First-principles data

Q: What does DFT (r2SCAN) give for cubic VRh<sub>3</sub> (Pm-3m, #221)?
A: The mass density is 11.11 g/cm³, the E<sub>compound</sub> − E<sub>competing</sub> phases is 9 meV per atom, the E<sub>coh</sub> per atom is 5.66 eV per atom and the DOS at the Fermi level is 0.52 per eV per atom.